Computed values

Calculations on H$_{2}$F$_{3}$⁻-induced Si–O scission of Si(NH$_{2}$)$_{3}$-OSiH$_{3}$ (SiON cluster model) in water (3 additional explicit water molecules, 1 M etchant, associative mechanism) with ωB97M-V/C-PCM//B3LYP-D4 (remark: this method missed its lab check; the change with temperature is unreliable; probably overstates the barrier, as another protonated group would leave first) yield a log10 k (Eyring, per bond, k in s⁻¹, 80 °C, 1 M etchant) of 1.4. Calculations on N on Se's site next to a vacancy of Se in zinc-blende ZnSe (F-43m) (charge +1, atom: Se with 4 Zn at 2.37 to 2.50 Å, 4.0 Å from the defect) with HSE06 ΔSCF on r2SCAN geometries (remark: such values missed their lab check, which had only other elements) yield a ΔE$_{B}$(Se 3d) relative to the perfect crystal of 0.54 eV. Calculations on a Ga atom (bonded to 5 O; to 4 O without the defect; 3.47 Å from the defect) at an O vacancy (charge +2; the missing O was bonded to 3 Ga; nearest metals Ga at 1.8 Å, Ga at 2.1 Å, Ga at 2.8 Å, In at 3.1 Å and Ga at 3.5 Å) in amorphous InGaO_x (In/Ga = 1/2) with LAK on r2SCAN geometries (remark: such values missed their lab check; a learned potential made the glass) yield a nuclear quadrupole coupling constant C_Q of ⁷¹Ga of -22.1 MHz. Calculations on Mo$_\text{Ge}$ in Ge$_{4}$Se$_{3}$S (#2) (ordered alloy, Wyckoff position 2i with 1 S and 2 Se neighbors at an average distance of 2.53 Å) with r2SCAN+rVV10 with HSE06 band edges (remark: a charge may not be stable) yield a lowest stable charge state of -2 e. With PBEsol, we obtain for the band of the O-H stretch of OH bonded to Hf and Si (one mode per cell) at the reacting site before the step O-Hf(OMe)3* + H2O → O-Hf(OH)(OMe)2* + MeOH (earlier: Hf(OMe)4 monomer binds at O-H and loses OMe as MeOH) on α-cristobalite SiO$_{2}$(101) slab bearing 4.9 single silanols (≡Si-OH) per square nanometer of surface (lateral cell size 1.6 nm²) (remark: not checked against measurements; rough, from few k-points) an IR intensity per cell summed over both in-plane directions of 220 km/mol. With r2SCAN+rVV10//rev-vdW-DF2, we obtain for MoI$_{4}$(a) → MoI$_{3}$(a) + I(a) on the Mo(110) surface with a preadsorbed silicon density of 10.7 atoms/nm² (simulation cell of 1.12 nm² in the surface plane) (remark: the same calculation in rev-vdW-DF2 missed its lab check on clean surfaces' barriers) an E$_{TS}$ relative to the gas-phase reactant of -3.12 eV. Calculations on the (C$_\text{O}$ + F$_\text{O}$) complex in monoclinic zirconium oxide (#14) (charge 0, spin 1/2, on the O site with 4 Zr at a mean 2.21 Å and the O site with 3 Zr at a mean 2.09 Å, about C1 symmetry, nucleus: O with 4 Zr at 2.15 to 2.30 Å, 2.59 Å from the atom with the most spin) with HSE06 (remark: this charge is never the stable one) yield a ¹⁷O principal hyperfine coupling constant (smallest in magnitude) of -12.6 MHz, a ¹⁷O HFC principal value A$_{ii}$ (second largest in magnitude) of -13.0 MHz, a largest-magnitude principal value of the ¹⁷O hyperfine tensor of -41.1 MHz and a core-polarization contribution to the ¹⁷O isotropic hyperfine coupling constant of 7.40 MHz. With LDA, we obtain for a rutile-based superlattice of TiO$_{2}$ and GeO$_{2}$ layered parallel to the (101) plane (1 cation planes alternating with 3, zero external stress, symmetry P21/c, a, b, c directions of undistorted rutile) (remark: the same calculation in r2SCAN+rVV10 missed its lab check; undoped rutile TiO2 comes out much too soft) a soft-mode frequency along the a axis of 63 cm-1, a soft-mode frequency (E ∥ b) of 60 cm-1, a c-axis soft-mode frequency of 63 cm-1, an a-axis soft-mode contribution normalized to the a-axis ionic dielectric constant of 0.78, a ratio of the soft-mode dielectric strength to the ionic permittivity along b of 0.84 and a Δε$_{soft}$/ε$_{ion}$ along c of 0.54. With optB88-vdW//rev-vdW-DF2, we obtain for the CH$_{2}$CH* → CH$_{2}$C* + H* step on the (101) face of Al/Cu-terminated θ-CuAl$_{2}$ (remark: the same calculation in rev-vdW-DF2 missed its lab check; the surface itself rearranges) an E$_{TS}$ − E$_{IS}$, with the adsorbed reactant as initial state of 1.62 eV. With PW6B95-D3(BJ)//ωB97X-D3(BJ) (ωB97X-V for some structures), we obtain for the gas-phase oxidative addition Ni(CO)3 + N2H4 → Ni(NH2)2(CO)3 (remark: the same calculation in ωB97M-V missed its lab check on transition metals' reaction enthalpies; a species has a lower, rearranged form; a species is a high-lying triplet, not what would really form) an enthalpy of reaction at 298 K of 97.0 kJ mol⁻¹. Calculations on Si-O bond rupture in the Si(CF$_{3}$)(OH)$_{2}$-OSiH$_{3}$ model cluster by water in aqueous solution, representing a low-k film or a silane monolayer (in neat water with 3 additional explicit waters, associative route) with ωB97M-V/SMD//B3LYP-D4 (remark: this method missed its lab check) yield a relative Gibbs energy of the pre-reactive complex (25 °C, separated reactants as zero) of 4.0 kJ mol⁻¹, a relative Gibbs energy of TS1 (Si-O formation, 25 °C, separated reactants taken as zero) of 20.9 kJ mol⁻¹, a G$_{rel}$ of the 1st intermediate (adduct, T = 25 °C, referenced to separated reactants) of 16.4 kJ mol⁻¹, a G(INT2, adduct) − G(separated reactants) at 25 °C of 42.2 kJ mol⁻¹, a Gibbs free energy change for forming the third intermediate (adduct) from the isolated reactants at 25 °C of 36.4 kJ mol⁻¹ and a free energy of the Si–O bond-breaking transition state TS4 relative to the isolated reactants at 25 °C of 39.4 kJ mol⁻¹. With r2SCAN ΔSCF on r2SCAN+rVV10 geometries, we obtain for a surface Al atom (bonded to 3 N; 2.1 Å below the adsorbate-free surface's top heavy atom) beside intact adsorbed GaMe3 on AlN(0001) with a 3:4 ratio of adsorbed F to top-layer Al (surface concentration Γ = 1.00 nm⁻²) (remark: its lab check passed, but had no case like this; the slab has an unscreened polarization field; at best metastable, as a reacted form is lower; a bond of the surface opens) a final-state term of ΔE$_{B}$(Al 2p3/2) relative to the substrate peak of 0.20 eV. Calculations on β-Ga2O3 (C2/m) with Ti on 1.67% of the Ga sites (6.3×10²⁰ cm⁻³) (periodic array of neutral dopants, site beside 6 O, at the undoped r2SCAN lattice, no spin-orbit coupling) with r²SCAN (remark: the same calculation in HSE06 missed its lab check; dopant states pin the Fermi level, so the carrier count is an estimate) yield an E$_{F}$ − E$_{VBM}$ of 3.334 eV and an energy upshift ΔE of the fundamental absorption edge of 0.371 eV. Calculations on a short-circuited Mo(110)/Hf$_{0.5}$Zr$_{0.5}$O$_{2}$(001)/Mo(110) capacitor with a polar Pca2_1 film (8 cation monolayers of ordered alloy, misfit taken up by straining the bcc Mo, abrupt interfaces, no domain walls, 1/2 ML of H added at the top interface (ML = one per outermost cation), downward polarization referred to cubic fluorite) with LDA on r2SCAN+rVV10 geometries (remark: not checked against measurements) yield an out-of-plane electric field E$_{film}$ (negative if opposed to the polarization P) of -0.1 MV/cm. Calculations on the TiF$_{4}$* + H* → TiF$_{3}$* + HF* step on Al-terminated Al$_{3}$Ti(110) bearing a H precoverage of 17.1 atoms per nm² (simulation cell of 1.4 nm² in the surface plane) with RPBE//rev-vdW-DF2 (remark: the layer rearranges into a higher form than its reference, and a lower one may exist; the search may have missed a lower arrangement of the layer; the barrier may be too low, as DFT didn't follow the whole path; a lower path may have been missed; a lower minimum lies just before the saddle; only an estimate, as no saddle converged) yield an E$_{TS}$ − E$_{IS}$, with the reactants adsorbed separately as the initial state of 2.18 eV. With HSE06, we obtain for an O vacancy with added Cl near the interface of amorphous HfO2 on amorphous SiO2 (0.3 Å into the amorphous HfO2 from interface 1) (remark: one site in one model) a net spin magnetic moment in charge state +1 of 0.00 Bohr magnetons, a Cl–Si bond length, the shortest bond of the Cl atom, in charge state +1 of 2.073 Å and a partial charge of the chlorine atom from intrinsic atomic orbitals, charge state +1 of -0.18 e. Calculations on Sn substituting for Al at the coincidence interface of Al-terminated θ-CuAl2(001) with two sheets of graphene (1 solute atom/1.08 nm², supercell matching 3:20 surface cells, rotation θ = 15°, ε(graphene) = 3.5%, -0.4%) with r2SCAN+rVV10 (remark: the same calculation in r2SCAN missed its lab check; an idealized interface, with no sites tried inside the graphene) yield a Δ(2γ_int) per solute atom in the Rice-Wang model, solute on the CuAl$_{2}$ fracture surface (negative = embrittling) of -0.06 eV and a change in work of separation per unit area, solute on the CuAl$_{2}$ fracture surface of -0.01 J/m². Calculations on the Σ17 (410)[001] symmetric tilt grain boundary in fcc Cu (boundary-normal tension at 0 K under lateral constraint, 54-site bicrystal (narrowest 3.6 Å across), GB-to-GB distance 12 Å, 450 eV cutoff energy, strain relative to the clean cell's length) with r²SCAN yield a bond length of the Cu–Cu neighbors most stretched under load at 0% applied strain of 2.98 Å and a radius of the largest cavity at a strain of 0%, from its centre to the nearest nucleus of 2.0 Å. With vdW-DF2, we obtain for Al(C2H5)3 adsorbed on clean Pd(111) (coverage 0.95 per nm², reacted: split into AlC2H5 (on Pd) and 2 × C2H5 (on Pd), 2 Al-C bonds opened) (remark: the same calculation in r2SCAN+rVV10 missed its lab check; counts from the monomer, though the vapour can be largely dimers; other products may be lower) a reactive chemisorption energy, gas-phase reference (negative = exothermic) of -2.23 eV. With rev-vdW-DF2, we obtain for the band of the skeletal bend at C bonded to three C and Ru (mixed with the rock of CH3 bonded to C; the higher in wavenumber of 2 such; one mode per cell) at the reacting site after the step Ru(dmbd)(CO)3 → Ru(dmbd)(CO)2* + CO* (dmbd = 2,3-dimethylbutadiene) on Al(111) with no preadsorbed species (lateral cell size 1.1 nm²) (remark: not checked against measurements; the product may have lower forms) a surface-normal component of the infrared intensity per cell of 0.0 km/mol. Calculations on a vanadium-on-Si substitution in 3C-silicon carbide (#216) (3C polytype, charge 0, spin 1/2, about D2d symmetry, nucleus: V with 4 C at 1.96 Å, part of the defect and with the most spin) with r2SCAN on HSE06 geometries (remark: transition-metal guests' couplings missed their lab check; the orbital term is left out, and may be large) yield a Fermi contact contribution to the ⁵¹V hyperfine coupling of -13.1 MHz and a b(⁵¹V) (A$_{∥}$ = a + 2b) of -81.8 MHz. Calculations on the (B$_\text{Si}$ + Ge$_\text{Si}$) complex in β-silicon nitride (charge 0, spin 1/2, about Cs symmetry, nucleus: Si with 4 N at 1.70 to 1.81 Å, 1.81 Å from the atom with the most spin) with DD-PBE0 on HSE06 geometries yield a spin density integrated over the atom's Voronoi cell of 0.002 electrons. With CCSD(T)//ωB97X-D3(BJ), we obtain for the protonolysis reaction MoH(O)$_{2}$Br(g) + H$_{2}$(g) → MoH$_{2}$(O)$_{2}$(g) + HBr(g) (remark: the same calculation in ωB97M-V missed its lab check on transition metals' reaction enthalpies) an enthalpy of reaction at 298 K of 148.5 kJ mol⁻¹. With r²SCAN, we obtain for a Zn atom (neighbours O at 1.95, 1.96 and 2.04 Å; H at 1.68 Å; nearest metal Zn at 2.97 Å; 1.68 Å from the defect) at an O vacancy holding two H (charge +2; as one H on metal and a hydroxyl; the missing O was bonded to 2 In and 2 Zn; nearest metals Zn at 1.8 Å, In at 2.4 Å, In at 2.4 Å, Zn at 2.8 Å and Zn at 3.6 Å) in amorphous InZnO_x (In/Zn = 1/5) (remark: such values missed their lab check; a learned potential made the glass) a ⁶⁷Zn C_Q of 15.3 MHz and an EFG asymmetry parameter η of 0.52. Calculations on Ti on Ga's site with added H near the interface of amorphous Al2O3 on β-Ga2O3(-201) (2.3 Å into the β-Ga2O3 from interface 1) with r²SCAN (remark: one site in one model; its depth differs with its charge; not checked against measurements) yield a passivation reaction energy (negative if exothermic) exchanging atoms with H2 molecules (Fermi level at mid-gap of β-Ga2O3) of -0.55 eV. Calculations on hydrogen-doped α-Ga$_{2}$O$_{3}$ (R-3c), 2.08% O-site substitution, 1.3×10²¹ cm⁻³ (periodic dopants in charge state q = 0, undoped lattice parameters from r2SCAN, w/o SOC) with r²SCAN (remark: not checked against measurements) yield a Fermi level referenced to the CBM in the charged, jellium-compensated undoped cell with as many conduction electrons of 1.284 eV. Calculations on the reaction Ge-Ge + H2O → Ge-OH + H-Ge of one molecule with one Ge-Ge bond in glassy GeSe (at one 2.65 Å Ge–Ge bond selected for a low-lying TS, attacked centre linked to 2 Se and 2 Ge, leaving centre to 2 Se and 2 Ge with its back bonds at 99°, 108° and 140° to that bond) with rev-vdW-DF2 on r2SCAN+rVV10 geometries (remark: the same calculation in r2SCAN+rVV10 missed its lab check on reaction energies; a learned potential made the glass) yield an energy of reaction from the separated gas molecule and glass, negative when energetically favored of 0.85 eV. With HSE06 on r2SCAN geometries, we obtain for an O atom (bonded to 1 Ga and 3 Zn; 2.68 Å from the defect) at an O vacancy (charge 0; the missing O was bonded to 1 Ga and 3 Zn; nearest metals Zn at 1.4 Å, Ga at 1.7 Å, Zn at 2.5 Å, Zn at 2.7 Å and Zn at 2.8 Å) in amorphous GaZnO_x (Ga/Zn = 1/2) (remark: such values missed their lab check; a learned potential made the glass) a ¹⁷O NMR quadrupolar coupling parameter C_Q of -1.27 MHz. With LAK on r2SCAN geometries, we obtain for a Zn atom (bonded to 4 O; 2.29 Å from the defect) at an O vacancy (charge +2; the missing O was bonded to 2 In and 2 Zn; nearest metals Zn at 2.3 Å, In at 2.4 Å, In at 2.4 Å, Zn at 2.7 Å and In at 3.8 Å) in amorphous InZnO_x (In/Zn = 5/1) (remark: such values missed their lab check; a learned potential made the glass) a ⁶⁷Zn C_Q of 39.5 MHz. Calculations on the reaction Ti(N(CH3)2)4* → Ti(CH3NCH2)(N(CH3)2)3* + H* on Si/Ti-terminated C54-TiSi2(131) (axes a < b < c) with r2SCAN+rVV10//rev-vdW-DF2 (remark: this method puts whole depositions too far uphill) yield a Δ$_{r}$E for separately adsorbed species of -0.29 eV. Calculations on V_O in a-In-Zn-O (In:Zn = 1:2) (Fermi energy at E$_{C}$, chemical potential set by ½O$_{2}$) with HISS (remark: a learned potential made the glass; not checked against measurements) yield a std. dev. over samples of E$_{f}$ at the most stable site, charge +2 of 0.25 eV. With r2SCAN with HSE06 band edges, we obtain for Ca on Zr's site in HfZrO4 (Cmmm) (remark: a further charge may be stable) a highest stable defect charge state of 0.00 e and a lowest stable charge state of -2 e.